Computed values

Crystal & Symmetry & System & Method & Remark & Result \\
\hline
InGaZnO4 & P2/m & Tc on Ga's site, with its cations ordered, net spin 3 μB at charge +1 and 4 μB at charge 0 & r²SCAN & one charge would lose its carrier to a band; this method missed its lab check & ε(0/+1) − E$_{v}$ 1.92 eV; E$_{c}$ − ε(0/+1) -0.13 eV \\
V_Zr in free-standing monolayer 1T-ZrS$_{2}$ & - & - & rev-vdW-DF2 & one charge is never the lowest in HSE06 (negative U); such values missed their lab check & ε(-1/0) − E$_{v}$ 1.26 eV; E$_{c}$ − ε(-1/0) -0.12 eV; charge-state transition energy E(0/-1) on the absolute vacuum scale -5.33 eV; ε(-2/-1) − E$_{v}$ 0.79 eV; E$_{c}$ − ε(-2/-1) 0.35 eV; charge-state transition energy E(-1/-2) on the absolute vacuum scale -5.81 eV \\
wurtzite aluminum nitride & - & titanium at an interstitial site (Ti$_{\mathrm{i}}$) & HSE & a lower state may be missing; less sure for a partly filled d or f shell; the host's gap may be too narrow; this method missed its lab check & ε(+3/+4) − E$_{v}$ 0.78 eV; E$_{c}$ − ε(+3/+4) 4.82 eV; ε(+2/+3) − E$_{v}$ 2.23 eV; E$_{c}$ − ε(+2/+3) 3.37 eV; ε(+1/+2) − E$_{v}$ 3.71 eV; E$_{c}$ − ε(+1/+2) 1.89 eV \\
substrate-free 1L-GaSe with one adsorbed Ti atom & - & - & r²SCAN+rVV10 with spin–orbit coupling & such values missed their lab check & ε(+1/+2) − E$_{v}$ 0.07 eV; E$_{c}$ − ε(+1/+2) 2.50 eV; charge-state transition energy E(+2/+1) on the absolute vacuum scale -5.99 eV \\
ordered Hf$_{0.5}$Zr$_{0.5}$O$_{2}$ & Pc & vacancy–hydrogen defect pair (V$_{\mathrm{O}}$–H$_{\mathrm{i}}$), atomically ordered alloy, global-minimum geometry for each charge state q & DD-r²SCAN & not checked against measurements & ε(-3/-2) − E$_{v}$ 5.89 eV; d(E$_{T}$ − E$_{V}$)/dp, -2/-3 level 12 meV/GPa; shift per unit pressure of the (-2/-3) trap depth measured from the conduction band edge, E$_{C}$ − E$_{T}$ 1 meV/GPa \\
O-site N in amorphous In-Ga mixed oxide ([In]:[Ga] = 2:1) & - & O site originally coordinated by four In atoms at 2.12, 2.15, 2.24 and 2.26 Å & HSE & a learned potential made the glass; not checked against measurements, and a related check on crystals missed; one site in one model & ε(-1/+1) − E$_{v}$ 2.03 eV \\
Ti substituting for W in free-standing monolayer 2H-WSe$_{2}$ & - & - & rev-vdW-DF2 & such values missed their lab check & ε(-2/-1) − E$_{v}$ 1.40 eV; E$_{c}$ − ε(-2/-1) 0.20 eV; charge-state transition energy E(-1/-2) on the absolute vacuum scale -3.91 eV \\
wurtzite gallium nitride & - & scandium–vacancy defect pair (Sc$_{\mathrm{Ga}}$–V$_{\mathrm{N}}$), M$_{tot}$ = 0 μ_B at q = +3, M$_{tot}$ = 1 μ_B at q = +2, metastable state at q = +2 & r²SCAN & the pair isn't bound at some charges; one charge would lose its carrier to a band; this method missed its lab check & ε(+2/+3) − E$_{v}$ -0.21 eV; E$_{c}$ − ε(+2/+3) 2.57 eV \\
alpha-quartz silica & - & substitutional fluorine impurity at the oxygen site (F$_{\mathrm{O}}$), M$_{tot}$ = 1 μ_B at q = 0, M$_{tot}$ = 0 μ_B at q = -1, metastable state at q = 0 & HISS & one charge is never the lowest (negative U); it has rearranged away from the named sites; this method missed its lab check & ε(-1/0) − E$_{v}$ 5.45 eV; E$_{c}$ − ε(-1/0) 3.52 eV \\
β-gallium oxide & - & substitutional silver impurity at the gallium site (Ag$_{\mathrm{Ga}}$), lowest-energy configuration for each charge state & HSE & not checked against measurements & ε(-1/0) − E$_{v}$ 2.29 eV; d(E$_{T}$ − E$_{V}$)/dp, 0/-1 level 21 meV/GPa; shift per unit pressure of the (0/-1) trap depth measured from the conduction band edge, E$_{C}$ − E$_{T}$ 26 meV/GPa \\
zircon (ZrSiO$_{4}$) & - & substitutional lanthanum impurity at the zirconium site (La$_{\mathrm{Zr}}$), lowest-energy configuration for each charge state & DD-r²SCAN & not checked against measurements & ε(-1/0) − E$_{v}$ 1.06 eV; d(E$_{T}$ − E$_{V}$)/dp, 0/-1 level -4 meV/GPa; shift per unit pressure of the (0/-1) trap depth measured from the conduction band edge, E$_{C}$ − E$_{T}$ 31 meV/GPa \\
ZnTe (zinc telluride) & F$\bar{4}$3m & oxygen at an interstitial site (O$_{\mathrm{i}}$) & DD-RSH-CAM & a lower state may be missing; spin-orbit coupling matters here, and is left out; this method missed its lab check & ε(-2/0) − E$_{v}$ 1.40 eV; E$_{c}$ − ε(-2/0) 1.41 eV \\